Calculated properties

At the B1WC level, R-Nb₂O₅ (sheared by +3.6% between the [010] and [001] axes) shows a calculated band gap of 3.60 eV. Experiment gives unstrained Nb2O5 (phase not stated) a band gap of 3.4 eV (approximate).
At the r²SCAN level, Al₂In₂AsSb₃ in P3m1 shows a lowest optical phonon at the zone centre (negative if imaginary) of 33.02 cm⁻¹.
At the GFN1-xTB (tight binding) level, Ru₇Ti in Fm-3m shows a bulk modulus of 194 GPa.
At the r²SCAN level, Mo3N in P6322 (on the lattice of Ti3N) shows a lowest optical phonon at the zone centre (negative if imaginary) of 102.3 cm⁻¹.
At the r²SCANh level, HgSe in Pnma ((100) biaxial strain, ε = -0.75%) shows a calculated smallest direct gap of 0.876 eV. In experiments on unstrained HgSe (F-43m), the band gap is 0.0 eV (zero-gap material).
According to LDA, Ga₂SiSe in I-42d ((100) biaxial strain, ε = -0.5%) has a volume of 22.5 Å³/atom.
According to PET-OMat-S (machine-learned potential), CuLi₃Cl₄ in R3m has a bulk modulus of 30 GPa.
According to SevenNet-l3i5 (machine-learned potential), Al₂In₅As₄Sb₃ in R3m has a lowest optical phonon at the zone centre (negative if imaginary) of 20.70 cm⁻¹.
According to HLE17, CaSrBa₂S₄ in P2/m has a calculated smallest direct gap of 3.155 eV.
At the PBEsol level, InNb₆Ti in Pm-3 shows a volume of 17.8 Å³/atom.
According to PBEsol, Cu₄AgCa in F-43m has a phonon-limited resistivity at 300 K of 9.9 μΩ cm.
At the PET-MAD-S 1.6 (machine-learned potential) level, CuGe2As3 in Cc shows a volume of 22.1 Å³/atom.